* an isolated pair of neutral O and Te atoms, lowest electronic state found, spin-unrestricted: scalar-relativistic r²SCAN expectation value of S² (0.5 Å apart) 2.01, expectation value of S² (0.6 Å apart) 0.00, expectation value of S² (0.7 Å apart) 0.00, expectation value of S² (0.8 Å apart) 0.00, expectation value of S² (0.9 Å apart) 2.01, expectation value of S² (1 Å apart) 2.01
* two-atom system of uncharged V and As in free space, lowest-energy spin-unrestricted solution found: scalar-relativistic r²SCAN expectation value of S² (2 Å apart) 2.47
* two-atom system of uncharged S and Hf in free space, lowest-energy spin-unrestricted solution found: scalar-relativistic r²SCAN expectation value of S² (1.2 Å apart) 6.01, expectation value of S² (1.3 Å apart) 2.34, expectation value of S² (1.4 Å apart) 0.58, expectation value of S² (1.5 Å apart) 0.49, expectation value of S² (1.6 Å apart) 0.46, expectation value of S² (1.8 Å apart) 0.48
* two-atom system of uncharged Kr and Pd in free space, lowest-energy spin-unrestricted solution found: scalar-relativistic r²SCAN expectation value of S² (0.7 Å apart) 0.17, expectation value of S² (0.8 Å apart) 0.00, expectation value of S² (0.9 Å apart) 0.00, expectation value of S² (1 Å apart) 0.00, expectation value of S² (1.1 Å apart) 0.00, expectation value of S² (1.2 Å apart) 0.00
* an isolated pair of neutral As and Ir atoms, lowest electronic state found, spin-unrestricted: scalar-relativistic r²SCAN expectation value of S² (0.35 Å apart) 2.01, expectation value of S² (0.4 Å apart) 2.01, expectation value of S² (0.45 Å apart) 2.04, expectation value of S² (0.5 Å apart) 2.02, expectation value of S² (0.6 Å apart) 2.01, expectation value of S² (0.7 Å apart) 2.01
* two-atom system of uncharged Ti and Tl in free space, lowest-energy spin-unrestricted solution found: scalar-relativistic r²SCAN expectation value of S² (0.3 Å apart) 0.75, expectation value of S² (0.35 Å apart) 0.76, expectation value of S² (0.4 Å apart) 0.76, expectation value of S² (0.45 Å apart) 3.76, expectation value of S² (0.5 Å apart) 3.76, expectation value of S² (0.6 Å apart) 0.78
* two-atom system of uncharged B and Mg in free space, lowest-energy spin-unrestricted solution found: scalar-relativistic r²SCAN expectation value of S² (2.2 Å apart) 1.26
* two-atom system of uncharged Cl and Hf in free space, lowest-energy spin-unrestricted solution found: scalar-relativistic r²SCAN expectation value of S² (1.3 Å apart) 0.76, expectation value of S² (1.4 Å apart) 0.76, expectation value of S² (1.5 Å apart) 0.76, expectation value of S² (1.6 Å apart) 0.77, expectation value of S² (1.8 Å apart) 0.79, expectation value of S² (2 Å apart) 0.83
* an isolated pair of neutral Lu and W atoms, lowest electronic state found, spin-unrestricted: scalar-relativistic r²SCAN expectation value of S² (0.4 Å apart) 0.76, expectation value of S² (0.45 Å apart) 8.76, expectation value of S² (0.5 Å apart) 0.75, expectation value of S² (0.6 Å apart) 0.76, expectation value of S² (0.7 Å apart) 0.75, expectation value of S² (0.8 Å apart) 0.75
* an isolated pair of neutral Al and Kr atoms, lowest electronic state found, spin-unrestricted: scalar-relativistic r²SCAN expectation value of S² (0.2 Å apart) 0.75, expectation value of S² (0.25 Å apart) 0.75, expectation value of S² (0.3 Å apart) 8.75, expectation value of S² (0.35 Å apart) 3.76, expectation value of S² (0.4 Å apart) 3.76, expectation value of S² (0.45 Å apart) 3.76
* two-atom system of uncharged Na and Lu in free space, lowest-energy spin-unrestricted solution found: scalar-relativistic r²SCAN expectation value of S² (0.25 Å apart) 0.00, expectation value of S² (0.3 Å apart) 0.00, expectation value of S² (0.35 Å apart) 0.00, expectation value of S² (0.4 Å apart) 0.00, expectation value of S² (0.45 Å apart) 0.00, expectation value of S² (0.5 Å apart) 0.00
* two-atom system of uncharged Be and Lu in free space, lowest-energy spin-unrestricted solution found: scalar-relativistic r²SCAN expectation value of S² (1.6 Å apart) 0.90, expectation value of S² (1.8 Å apart) 3.76, expectation value of S² (2 Å apart) 3.77, expectation value of S² (2.2 Å apart) 3.78, expectation value of S² (2.4 Å apart) 1.33
* two-atom system of uncharged Ti and Xe in free space, lowest-energy spin-unrestricted solution found: scalar-relativistic r²SCAN expectation value of S² (2 Å apart) 6.01, expectation value of S² (2.2 Å apart) 6.01, expectation value of S² (2.4 Å apart) 6.00, expectation value of S² (2.6 Å apart) 6.00, expectation value of S² (2.8 Å apart) 6.00, expectation value of S² (3 Å apart) 6.00
* two-atom system of uncharged S and Xe in free space, lowest-energy spin-unrestricted solution found: scalar-relativistic r²SCAN expectation value of S² (1.2 Å apart) 0.00, expectation value of S² (1.3 Å apart) 0.00, expectation value of S² (1.4 Å apart) 0.00, expectation value of S² (1.5 Å apart) 0.00, expectation value of S² (1.6 Å apart) 0.00, expectation value of S² (1.8 Å apart) 0.00
* two-atom system of uncharged Si and As in free space, lowest-energy spin-unrestricted solution found: scalar-relativistic r²SCAN expectation value of S² (1.1 Å apart) 0.76, expectation value of S² (1.2 Å apart) 0.76, expectation value of S² (1.3 Å apart) 0.76, expectation value of S² (1.4 Å apart) 0.76, expectation value of S² (1.5 Å apart) 0.76, expectation value of S² (1.6 Å apart) 0.76
* an isolated pair of neutral Sc and Sb atoms, lowest electronic state found, spin-unrestricted: scalar-relativistic r²SCAN expectation value of S² (0.25 Å apart) 2.01, expectation value of S² (0.3 Å apart) 2.01, expectation value of S² (0.35 Å apart) 2.01, expectation value of S² (0.4 Å apart) 0.00, expectation value of S² (0.45 Å apart) 0.00, expectation value of S² (0.5 Å apart) 2.01
* two-atom system of uncharged Ga and Ba in free space, lowest-energy spin-unrestricted solution found: scalar-relativistic r²SCAN expectation value of S² (0.7 Å apart) 3.77, expectation value of S² (0.8 Å apart) 3.78, expectation value of S² (0.9 Å apart) 0.77, expectation value of S² (1 Å apart) 0.77, expectation value of S² (1.1 Å apart) 0.76, expectation value of S² (1.2 Å apart) 0.76
* two-atom system of uncharged N and Xe in free space, lowest-energy spin-unrestricted solution found: scalar-relativistic r²SCAN expectation value of S² (3 Å apart) 3.76, expectation value of S² (3.25 Å apart) 3.75
* two-atom system of uncharged Si and Br in free space, lowest-energy spin-unrestricted solution found: scalar-relativistic r²SCAN expectation value of S² (0.5 Å apart) 3.76, expectation value of S² (0.6 Å apart) 3.76, expectation value of S² (0.7 Å apart) 0.75, expectation value of S² (0.8 Å apart) 0.81, expectation value of S² (0.9 Å apart) 0.78, expectation value of S² (1 Å apart) 0.77
* an isolated pair of neutral F and K atoms, lowest electronic state found, spin-unrestricted: scalar-relativistic r²SCAN expectation value of S² (1.5 Å apart) 0.00, expectation value of S² (1.6 Å apart) 0.00, expectation value of S² (1.8 Å apart) 0.00
* two-atom system of uncharged Se and Au in free space, lowest-energy spin-unrestricted solution found: scalar-relativistic r²SCAN expectation value of S² (0.8 Å apart) 0.75, expectation value of S² (0.9 Å apart) 0.75, expectation value of S² (1 Å apart) 0.75, expectation value of S² (1.1 Å apart) 0.75, expectation value of S² (1.2 Å apart) 0.75, expectation value of S² (1.3 Å apart) 0.76
* two-atom system of uncharged O and Sr in free space, lowest-energy spin-unrestricted solution found: scalar-relativistic r²SCAN expectation value of S² (1 Å apart) 0.00, expectation value of S² (1.1 Å apart) 0.00, expectation value of S² (1.2 Å apart) 0.00, expectation value of S² (1.3 Å apart) 0.00, expectation value of S² (1.4 Å apart) 0.00, expectation value of S² (1.5 Å apart) 0.00
* two-atom system of uncharged Na and Y in free space, lowest-energy spin-unrestricted solution found: scalar-relativistic r²SCAN expectation value of S² (1.1 Å apart) 1.01, expectation value of S² (1.2 Å apart) 1.01, expectation value of S² (1.3 Å apart) 1.01, expectation value of S² (1.4 Å apart) 2.13, expectation value of S² (1.5 Å apart) 2.13, expectation value of S² (1.6 Å apart) 2.04
* an isolated pair of neutral Na and Rh atoms, lowest electronic state found, spin-unrestricted: scalar-relativistic r²SCAN expectation value of S² (0.2 Å apart) 2.00, expectation value of S² (0.25 Å apart) 2.00, expectation value of S² (0.3 Å apart) 0.00, expectation value of S² (0.35 Å apart) 0.00, expectation value of S² (0.4 Å apart) 0.00, expectation value of S² (0.45 Å apart) 0.00